Calculations on tetragonal CaLaCo4Ge4(1 0 1) surface (P4/mmm) (film thickness 11.1 Å) with r²SCAN yield a mean nearest-neighbour distance of 2.402 Å, a geometric slab thickness excluding atomic radii of 10.31 Å and a minimum distance between any two atoms of 2.167 Å.